Simulation summary

[r2SCAN ΔSCF on r2SCAN+rVV10 geometries] α-cristobalite SiO2(101) surface with 4.9 single silanol groups per nm², O atom (in C7H19HfN2O; bonded to C and Hf; accepting an H bond from O) of the adsorbed product of the step O-Hf(NEtMe)3* + MeOH → O-Hf(NEtMe)2(OMe)* + HNEtMe (earlier: Hf(NEtMe)4 binds at O-H and loses NEtMe as HNEtMe), θ = 0.61 nm⁻² (remark: its lab check passed, but had no case like this; the product may have lower forms): O 1s core-level binding energy (CLBE, from the surface's pre-adsorption vacuum level, aligned to one measured peak) = 536.79 eV, binding energy offset of the oxygen 1s photoemission peak from the substrate's own peak = -1.18 eV, initial-state term of ΔE_B(O 1s) relative to the substrate line = -0.63 eV, final-state contribution to the O 1s core-level shift relative to the substrate peak = -0.55 eV